Calculated properties

Q: What does r2SCAN+rVV10 give for Co2TaGa in Fm-3m?
A: The formation energy per atom is -0.38 eV/atom.

Q: What does r2SCAN+rVV10 give for BeHfTe in P63/mmc?
A: The formation energy per atom is -0.49 eV/atom.